Simulation summary

Crystal	Space group	Case	Method	Remark	Result
otherwise H-terminated Si(001)-(2×1)	-	reaction GeH3CH3(g) → GeH2CH3* + H* (dissociative adsorption) at neighbouring atoms of two dimers in one row (bare Si and bare Si), 2.36 nm² simulation cell	rev-vdW-DF2//r²SCAN+rVV10	r2SCAN+rVV10 missed its lab check on barriers	activation energy from the adsorbed state 0.07 eV; apparent activation energy (TS relative to the separated reactants) -0.48 eV; backward reaction barrier 2.12 eV
amorphous Ga₂O₃ (a-Ga₂O₃)	-	O atom (neighbours Ga at 1.83 Å (which has 4 O), Ga at 2.01 Å (5 O), Ga at 2.10 Å (5 O); 2.22 Å from the defect) at an O vacancy (charge +2; the missing O was bonded to 3 Ga; nearest metals Ga at 1.8 Å, Ga at 2.5 Å, Ga at 2.5 Å, Ga at 2.5 Å and Ga at 3.1 Å)	LAK with a full core hole on r²SCAN geometries	such values missed their lab check; a learned potential made the glass; includes a lasting rearrangement of the glass	shift in the O K-edge absorption threshold with respect to the same atom without the defect -0.29 eV; O K-edge XAS centroid shift vs. the same atom in the defect-free structure -0.56 eV
Mo	Im-3m	Ru-H pair (Ru on Mo's site and interstitial H), 108-site supercell, 3.61 Å apart, sharing 1 host neighbour, H beside 4 Mo	r2SCAN	not checked against measurements	binding energy Eb (positive values indicate an attractive interaction) -0.001 eV
TiO₂(001) (anatase, hydroxylated, terminal OH at 4.7 nm⁻²)	-	O atom (bonded to H and P; donating an H bond to O; O-P 1.57 Å) of intact adsorbed BuPO3H2, coverage 0.78 × 10¹⁴ cm⁻²	r²SCAN+rVV10	the real surface's full reconstruction is left out	oxygen–hydrogen bond length 0.99 Å; hydrogen-bond distance from the donated H to the O acceptor 1.70 Å; height along the surface normal, measured from the adsorbate-free slab's topmost heavy atom 1.3 Å
interstitial H near the interface of pseudomorphic Ge on Si(001)	-	interface 1, 5.8 Å deep in Ge, 2 bonded Ge neighbours when charged +1, 1 when charged -1	HSE06	one site in one model; one charge is only metastable; a charge may be bound only by the small cell; this method missed its lab check; includes rebonding	configuration-coordinate difference ΔQ between the 0 and -1 charge states 8.4 amu^½ Å
(101)-oriented alpha-cristobalite SiO₂ with 4.9 Q3 Si-OH surface sites per nm²	-	band of the O-H stretch of weakly hydrogen-bonded OH bonded to Si (one mode per cell) at the reacting site before the step O-HfBr3* + H2S → O-HfBr2(SH)* + HBr (earlier: HfBr4 binds at O-H and loses Br as HBr), slab model with a cell area of 1.6 nm²	r²SCAN+rVV10	-	mean internuclear distance r of the bonds taking part in the stretch 0.969 Å; Cartesian harmonic force constant k coupling the two atoms along their bond 45.1 eV/Å²; H-bond contact distance between H and Br 2.40 Å
(Mg, Mo) co-doped monoclinic HfO₂ (P21/c) with 6.25% Mg and 6.25% Mo on the cation sites	-	fully relaxed, single Hf₂₈Mg₂Mo₂O₆₄ SQS	LDA	not checked against measurements	mean optical dielectric constant 5.26
In-Ga-Zn oxide (amorphous, 4:1:1 metal atomic ratio)	-	O atom (neighbours Ga at 1.88 Å (which has 5 O), Zn at 1.92 Å (4 O), In at 2.07 Å (5 O)), defect-free quenched model 5 in its rearranged, lower-energy state, convolved with a 1 eV broadening function, energy axis calibrated on the observed ZnO peak	r²SCAN with a full core hole	such values missed their lab check; a learned potential made the glass	leading-edge position of the O K-edge XAS at σ_abs = 0.25 Mb 531.68 eV; centre of gravity of the oxygen K-edge X-ray absorption spectrum over 528–548 eV 538.89 eV; energy of the 1st of 4 peaks in the oxygen K-edge X-ray absorption spectrum 534.5 eV; energy of the 2nd of 4 peaks in the O K-edge XANES 540.0 eV; O K-edge absorption peak energy (3rd of 4 peaks) 543.1 eV; X-ray absorption peak energy Ep (O K edge, 4th of 4 peaks) 545.2 eV
amorphous In-Ga-Zn oxide (In:Ga:Zn = 3:1:2)	-	In atom (bonded to 5 O; to 6 O without the defect; 2.59 Å from the defect) at an O vacancy (charge +2; the missing O was bonded to 4 In; nearest metals In at 2.3 Å, In at 2.4 Å, In at 2.5 Å, In at 2.6 Å and Ga at 3.5 Å)	r2SCAN	such values missed their lab check, which had only other elements; a learned potential made the glass	indium-115 quadrupolar coupling C_Q 214 MHz; quadrupole asymmetry parameter η 0.49
a-GaZnO (Ga:Zn = 1:1)	-	O atom (neighbours Ga at 1.86 Å (which has 4 O), Ga at 1.90 Å (4 O), Zn at 1.93 Å (4 O)), sample 7, generated by quenching, no defect introduced, smeared by 1 eV, energy axis anchored to the peak position measured for ZnO	r²SCAN with a full core hole	such values missed their lab check; a learned potential made the glass	leading-edge position of the O K-edge XAS at σ_abs = 0.25 Mb 532.76 eV; centre of gravity of the oxygen K-edge X-ray absorption spectrum over 528–548 eV 538.59 eV; energy of the 1st of 2 peaks in the oxygen K-edge X-ray absorption spectrum 535.0 eV; energy of the 2nd of 2 peaks in the O K-edge XANES 538.0 eV
gaseous TiCl3(NCO)	-	name: trichloro(isocyanato)titanium	binary-encounter-Bethe (BEB) theory on G0W0 levels//ωB97X-D3(BJ)	not checked against measurements	⟨σ_ion v⟩ for Maxwellian electrons at kT_e = 2 eV 2.4e-16 m³/s; ⟨σ_ion v⟩ for Maxwellian electrons at kT_e = 3 eV 2.5e-15 m³/s; ⟨σ_ion v⟩ for Maxwellian electrons at kT_e = 5 eV 2e-14 m³/s; ⟨σ_ion v⟩ for Maxwellian electrons at kT_e = 10 eV 1.1e-13 m³/s
ferroelectric orthorhombic HfO₂	-	H-Sr pair (Hᵢ–Sr_{Hf}), charge 0, spin 1/2, about C1 symmetry, nucleus: H with 1 O at 0.97 Å, 1 Sr at 2.41 Å and 1 Hf at 2.48 Å, part of the defect, 3.54 Å from the atom with the most spin	HSE06	this charge is never the stable one; the electron may be partly the host's own	A_iso(¹H) -0.01 MHz; electron–nuclear dipolar coupling A_dip of ¹H (A∥ = A_iso + 2A_dip) 1.28 MHz; spin density integrated over the atom's Voronoi cell 0.000 electrons